## NpPd2Si2 (I4/mmm), Sb substituting for Si, 1 in 10
PET-OMat-S (machine-learned potential) results
remark: not the ground state
substitution energy: 0.9 eV

## CsRbIn2O2 (Cm), (010) surface, 7.1 Å film
r²SCAN+D3(BJ)-ATM results
remark: doubtful: the cells may differ in a second way, such as a distortion that only some of them made, so their differences needn't come from the stated change
electron affinity (EA): 2.1 eV

## AlZnAuSc, thin (110)-oriented layer, thickness: approx. 9 Å
GGA-PBEsol results
electron work function: 4.2 eV

## Ca4FeMn2C5 (C2/m)
r²SCAN results
net spin moment: 0.7 μ_B/atom

## Ga2Zn2Y (I4/mmm), La-for-Y substitution (LaY), La doping level: 20%
MS-B86bl results
remark: doubtful: differences from other cells or methods may come from unequal k-meshes, smearings or other settings
density of states within about 0.4 eV of the Fermi energy: 0.272 states/eV per atom

## Cd3Mg2Se2Te3 (Imm2), neutral missing Te atom (VTe) (next to 4 Mg), periodic cell with 30 atoms
HSEsol results
computed widest band gap in the vicinity of the Fermi level: 1.210 eV
computed HOMO-LUMO energy gap ΔE_HL: 1.210 eV

## Ag2MgGeO4 (I-4)
HSE12s results
computed direct band gap: 2.426 eV
m_h* (harmonic average over directions): 2.483 mₑ

## TaHf2Si2, thin (100)-oriented layer, film thickness ~14 Å, plane indexed on the ordered lattice, Ti replacing the outermost Hf atoms
HSE06 results
computed electronic band gap: 0.0 eV

## Sn4Se3SC4N4F4 (Pm)
r²SCAN+rVV10 results
formation energy per atom: -0.6 eV per atom

## (010) Zn6Cu2Mn surface (C2/m), film thickness 7.6 Å
vdW-DF-cx results
remark: not the ground state
computed electronic band gap: 0.0 eV

## (100) Mo3WNbTa surface (P2_1/m), film thickness 13.5 Å
HSE06 results
electron work function: 4.6 eV

## (11-20) CuCs5Sb2 surface (R-3m), film thickness 9.5 Å
HSE03 results
computed electronic band gap: 0.3 eV

## Al3Ga3B2P8 (R3m), As-for-P substitution (AsP) (site 1 of 8), 1 of 24 replaced
GGA-PBEsol results
substitution energy: 0.1 eV

## SnLa4Sb2 (I-42d), neutral missing Sb atom (VSb), periodic cell with 28 atoms
HSE06 results
density of states within about 0.4 eV of the Fermi energy: 0.862 states/eV per atom

## Ga3NP2 (Imm2)
r²SCAN+rVV10 results
computed electronic band gap: 0.7 eV

## AlIn2Zr3 (P4/mmm), Tl-for-Al substitution (TlAl), 1 of 4 replaced
r²SCAN results
substitution energy: 0.9 eV

## tetragonal TiBaO3 (P4mm), Sc-for-Ba substitution (ScBa), 1 of 8 replaced
rev-vdW-DF2 results
computed widest band gap in the vicinity of the Fermi level: 2.269 eV
computed HOMO-LUMO energy gap ΔE_HL: 0.000 eV
experiment: undoped TiBaO3 (P4mm): band gap 3.3 eV

## NbS (P-3m1), Bi-for-Nb substitution (BiNb), 1 of 18 replaced
HSE06 results
substitution energy: 4.6 eV

## (11-20) Al4P3As surface (P3m1), film thickness 5.8 Å
MS-PBEl results
ionization potential (IP): 5.8 eV

## Hf2CuNaSe5 (P2_1/m), Zn-for-Cu substitution (ZnCu), 1 of 4 replaced
rev-vdW-DF2 results
computed widest band gap in the vicinity of the Fermi level: 0.580 eV
computed HOMO-LUMO energy gap ΔE_HL: 0.000 eV

## CuPt6Hf (P4/mmm), neutral missing Hf atom (VHf), 32-atom supercell, referenced to the pure elements
r²SCAN results
formation energy E_f: 5.5 eV

## Hf7NbIn4 (Cm)
MACE-MPA-0 (machine-learned potential) results
G_Hill: 45.39 GPa
polycrystalline Young's modulus (Hill): 120.0 GPa
largest normal-mode wavenumber at the simulation cell's Brillouin-zone center: 148.1 cm⁻¹
polycrystalline Poisson's ratio ν (Hill average): 0.321
isotropic aggregate V_P: 3.856 km/s
transverse wave speed c_T in a polycrystalline solid: 1.978 km/s

## (001) Sn2Se3 surface (Pnma), film thickness 14.3 Å
MS1 results
remark: doubtful: it includes the strain energy of another functional's geometry
surface formation energy: 0.0 J/m²

## Mo3S2SeTe3 (Cm), sheet, 1 layer
r²SCAN+rVV10 results
mean nearest-neighbour (NN) spacing: 2.521 Å
out-of-plane distance between the outermost atoms: 3.873 Å
a: 3.371 Å
unit-cell parameter b: 17.40 Å

## AlGa5P2As4 (Pmm2), neutral antisite Al on the Ga sublattice (AlGa) (site 4 of 5), 24-atom supercell, referenced to the pure elements
HSE06 results
remark: doubtful: it includes the strain energy of another functional's geometry
formation energy E_f: -0.4 eV

## InHfMg2 (P4/mmm), Nb-for-Hf substitution (NbHf), 1 of 8 replaced
r²SCAN+SOC results
remark: doubtful: it includes the strain energy of another functional's geometry
substitution energy: 0.5 eV

## (100) Pt2RhB surface (Pmmn), film thickness 8.3 Å
HSE12s results
remark: doubtful: it includes the strain energy of another functional's geometry
surface formation energy: 2.0 J/m²

## V4NiCu3O14 (P1)
PBEsol+DMFT results
highest long-lived on-site d-electron moment in the paramagnetic (PM) phase: 1.823 μ_B
maximum equal-time d-shell moment: 1.879 μ_B

## Zn4ScLa (F-43m), neutral antisite Zn on the Sc sublattice (ZnSc), periodic cell with 24 atoms
r²SCAN results
average outward breathing displacement of the defect's nearest neighbours: 0.027 Å
largest displacement magnitude among host-lattice atoms: 0.128 Å

## Ag2RhMg3 (P4/mmm), Au-for-Mg substitution (AuMg) (13-fold site), 1 of 12 replaced
r²SCAN results
a: 3.172 Å
unit-cell parameter c: 10.06 Å
avg. dopant–NN distance (13 neighbors): 2.929 Å
per-atom volume change ΔV/V_0: -0.081 %

## SrGe2O5 (P-1), neutral missing Ge atom (VGe) (site 3 of 3), periodic cell with 48 atoms
HSE06 results
remark: doubtful
computed widest band gap in the vicinity of the Fermi level: 2.334 eV

## ReMo3Se8 (Imm2), P-for-Se substitution (PSe) (site 4 of 4), 1 of 16 replaced
r²SCAN+D3(BJ) results
a: 3.294 Å
unit-cell parameter b: 25.90 Å
unit-cell parameter c: 5.685 Å
avg. dopant–NN distance (3 neighbors): 2.399 Å
per-atom volume change ΔV/V_0: -0.925 %